Computed values

Task: estimate the RPBE+D3 result for ordered Si0.5Ge0.5O2 (P1) (P1 ordering, 62% unlike pairs) (remark: doubtful: it includes the strain energy of another functional's geometry).
Answer: configurational energy (P21 ordering taken as zero) -21.54 meV/atom